First-principles data

Compound; Case; Theory; Remark; Result
SiI2-elimination step cyclo[CH(SiI2)CHCHCHCH]* → (Cp)* + SiI2* on a Si/Ti-terminated C54-TiSi2(131) slab (cell axes ordered a < b < c); -; r2SCAN+rVV10//rev-vdW-DF2; the same calculation in rev-vdW-DF2 missed its lab check; activation energy from the adsorbed reactant 0.79 eV
elementary step CHC(O)O* + * → CC(O)O* + H* on Rh(100); -; r2SCAN+rVV10//rev-vdW-DF2; the same calculation in rev-vdW-DF2 missed its lab check; activation energy from the adsorbed reactant 0.76 eV
reaction Co(Me-amd)2* → Co(CH3NC(CH3)NCH2)(Me-amd)* + H* on Co/Si-terminated CoSi2(110); Me-amd: N,N'-dimethylacetamidinate; RPBE//rev-vdW-DF2; -; "activation energy from the adsorbed reactant 1.04 eV; ETS − E(gas-phase reactant) 0.53 eV"
the reaction SiBr3Cl* → SiBr2Cl* + Br* on Mo/Si-terminated tetragonal MoSi2(110); -; optB88-vdW//rev-vdW-DF2; "the same calculation in rev-vdW-DF2 missed its lab check; the barrier may be too low, as DFT didn't follow the whole path"; "activation energy from the adsorbed reactant 0.23 eV; ETS − E(gas-phase reactant) -2.27 eV"
dissociation of adsorbed MoOI3 into MoOI2* and I* on Si-terminated Mo5Si3(110); -; rev-vdW-DF2; "this method missed its lab check; the barrier may be too low, as DFT didn't follow the whole path"; activation energy from the adsorbed reactant 0.29 eV
CH3C(CH)CH3–H bond-breaking step CH3C(CH2)CH3* → CH3C(CH)CH3* + H* on Al-terminated D023-ZrAl3(110); -; optB88-vdW//rev-vdW-DF2; the same calculation in rev-vdW-DF2 missed its lab check; "activation energy from the adsorbed reactant 1.39 eV; ETS − E(gas-phase reactant) 0.43 eV"
(CH3)2NNH2* → CH3N(CH2)NH2* + H* on EtCp-precovered Mo(110) (2.3 EtCp/nm²); cell cross-section 1.75 nm^2; rev-vdW-DF2; this method missed its lab check on clean surfaces' barriers; activation energy from the adsorbed reactant 0.75 eV
dissociation of adsorbed Al(CH3)Cl2 into adsorbed Al(CH3)Cl and Cl on the Al/Ru-terminated RuAl(110) surface; -; RPBE//rev-vdW-DF2; -; "activation energy from the adsorbed reactant 0.24 eV; ETS − E(gas-phase reactant) -0.83 eV"
formation of Si(CH3)2(OC(CH3)(CHC(CH3)(O)))* and CH3* from Si(CH3)3(OC(CH3)(CHC(CH3)(O)))* on the Co(0001) slab; -; optB88-vdW//rev-vdW-DF2; "the same calculation in rev-vdW-DF2 missed its lab check; DFT didn't follow the whole path"; "activation energy from the adsorbed reactant 1.31 eV; ETS − E(gas-phase reactant) -0.68 eV"
surface reaction SiClOCH3* → CH3O* + SiCl* on the Si termination of HfSi(210) indexed with b < c < a; -; optB88-vdW//rev-vdW-DF2; the same calculation in rev-vdW-DF2 missed its lab check; activation energy from the adsorbed reactant 0.54 eV
reaction Ir(EtCp)(cod)* → Ir(cyclo[CCH2CH2CHCHCH2CH2CH])(EtCp)* + H* on Ir(211) precovered with 5.5 H per nm²; 1.82 nm² cell, cod: 1,5-cyclooctadiene; optB88-vdW//rev-vdW-DF2; "the same calculation in rev-vdW-DF2 missed its lab check on clean surfaces' barriers; an adsorbate's ring lies on the surface, and has nearly left its metal; the barrier may be far too high, as the path may not begin at the reactant's lowest pose"; activation energy from the adsorbed reactant 0.74 eV
dissociation of adsorbed Al(N(CH3)2)F into adsorbed Al(N(CH3)2) and adsorbed F on the Al-terminated Ni2Al3(10-11) surface; -; optB88-vdW//rev-vdW-DF2; the same calculation in rev-vdW-DF2 missed its lab check; activation energy from the adsorbed reactant 0.65 eV
elementary step CHCHCHCHCHCH* + * → CHCHCHCHCHC* + H* on Pt(111); -; RPBE//rev-vdW-DF2; -; activation energy from the adsorbed reactant 0.83 eV
reaction SiOCH3* → CH3O* + Si* on Si-terminated ZrSi2(021) (axes c < a < b); -; rev-vdW-DF2; this method missed its lab check; activation energy from the adsorbed reactant 1.05 eV
reaction Rh(cyclo[CCHCHCHCH])* → Rh* + cyclo[CCHCHCHCH]* on Si-terminated MnP-type RhSi(011) (axes b < a < c) precovered with 15.2 Si per nm²; cell cross-section 1.58 nm^2; r2SCAN+rVV10//rev-vdW-DF2; "the same calculation in rev-vdW-DF2 missed its lab check on clean surfaces' barriers; the surface itself rearranges; an adsorbed state may be short-lived; the saddle has no imaginary mode on a rigid slab"; activation energy from the adsorbed reactant 1.58 eV
CH2NH2* fragmentation step giving CH2* + NH2* on a Ti5Si3(0001) slab with an Si/Ti mixed termination; -; r2SCAN+rVV10//rev-vdW-DF2; "the same calculation in rev-vdW-DF2 missed its lab check; run without spin, with rev-vdW-DF2's change with spin added; the program warned about an electronic state"; activation energy from the adsorbed reactant 0.75 eV